In the lab, LuRhSn (P-62m) shows a = 7.529, c = 3.646 Å (Fe2P type, X-ray diffraction). DFT-r2SCAN predicts that LuRhSn (P-62m) has a lattice parameter a of 7.539 angstrom, a c of 3.661 angstrom, a ρ$_{calc}$ of 10.96 g/cc, an average distance from each atom to its closest neighbor of 2.811 angstrom and a smallest interatomic separation of 2.721 angstrom.